Formula	Space group	Case	Functional	Result
6R-calcium digermanide	-	-	r2SCAN	average net Bader charge per Ca atom 1.38 e; average net Bader charge per Ge atom -0.69 e
Sr2FeSbO6	I4/m, No. 87	-	r2SCAN+U	calculated density 5.98 g/cm³
Ba2AuO3	Cmcm, No. 63	-	r2SCAN	shortest Au–O bond length 2.00 Å; shortest Ba–O bond length 2.60 Å
ScOF	Fddd	-	r2SCAN	effective mass of electrons 1.90 m_0
CaBi2TiO6	R3, No. 146	-	r2SCAN	E_above_hull 64 meV atom⁻¹; E_coh per atom 5.14 eV/atom; calculated density 7.09 g/cm³; formation energy with SOC -2.209 eV/atom
Sr2ZnAsN	P2_1/m, No. 11	-	r2SCAN	m_h* along b 0.11 m_0; hole eff. mass (3° from c) 1.0 m_0; hole effective mass at 3° from the a* axis 3.2 m_0
Zr6Zn5In	Immm, No. 71	-	r2SCAN	n(In 5p) per atom summed over filled states 2.8; occupied In 5p band center relative to the Fermi level -2.70 eV
C5H4N2O3S2	P-1, No. 2	-	r2SCAN+rVV10	heat of formation -0.41 eV/atom
Cs2SrH2F2	I4/mmm, No. 139	-	r2SCAN+rVV10	in-plane electron effective mass m*_ab 0.55 m_0; effective electron mass in the c direction 0.65 m_0
Y4RuIr3	I4/mmm	99Ru Mössbauer spectrum	r2SCAN	isomeric shift of ruthenium referred to Ru metal -0.27 mm/s; ruthenium nuclear quadrupole coupling e²Qq 0.05 mm/s
C28H18Eu2N4O16S2	P-1, No. 2	-	r2SCAN+rVV10	heat of formation -0.65 eV/atom
V15Ru	Pm-3m, No. 221	-	r2SCAN	Fermi-level DOS projected onto V 3d orbitals (per eV per V atom) 1.29; Fermi-level DOS projected onto Ru 4d orbitals (per eV per Ru atom) 0.30